Calculated properties

Q: What does HSE06 give for GaAl4N5 [I-4m2]?
A: The magnetic moment per atom is 0.00 Bohr magnetons per atom.

Task: estimate the HSE06 result for WO3 [P6cc].
Answer: magnetic moment per atom 0.00 Bohr magnetons per atom

Task: estimate the r2SCAN result for Ag3InO6 [R-3m].
Answer: magnetic moment per atom 0.00 Bohr magnetons per atom

Task: estimate the HSE06 result for LiZn2AlS4 [I-4].
Answer: magnetic moment per atom 0.00 Bohr magnetons per atom

Q: What does r2SCAN give for SnIrO4 [Cmmm]?
A: The magnetic moment per atom is 0.00 Bohr magnetons per atom.

Q: What does r2SCAN give for NaW3O8 [Amm2]?
A: The magnetic moment per atom is 0.00 Bohr magnetons per atom.

Q: What does r²SCAN+U give for Fe2GeO5 [Imm2]?
A: The magnetic moment per atom is 0.00 Bohr magnetons per atom.

Q: What does r2SCAN give for cubic GeTe [Fm-3m]?
A: The magnetic moment per atom is 0.00 Bohr magnetons per atom.

Task: estimate the PBEsol result for Ta2VW2C2 [I4/mmm].
Answer: magnetic moment per atom 0.00 Bohr magnetons per atom

Task: estimate the r²SCAN+rVV10 result for ClF [I4mm].
Answer: magnetic moment per atom 0.00 Bohr magnetons per atom

Q: What does r²SCAN+rVV10 give for InAsS [Pnma]?
A: The magnetic moment per atom is 0.00 Bohr magnetons per atom.

Task: estimate the r²SCAN+rVV10 result for CaSbS2F [Pca21].
Answer: magnetic moment per atom 0.00 Bohr magnetons per atom

Task: estimate the r²SCANh result for ordered Ba0.5Sr0.5ZrSe0.5S2.5 [Pmc21].
Answer: magnetic moment per atom 0.00 Bohr magnetons per atom

Q: What does PBEsol give for FePd2Be15 [P3m1]?
A: The magnetic moment per atom is 0.04 Bohr magnetons per atom.

Task: estimate the r2SCAN result for NaAlO2 [Pbca].
Answer: magnetic moment per atom 0.00 Bohr magnetons per atom

Q: What does r2SCAN give for Ba5Ga6O14 [Cmc21]?
A: The magnetic moment per atom is 0.00 Bohr magnetons per atom.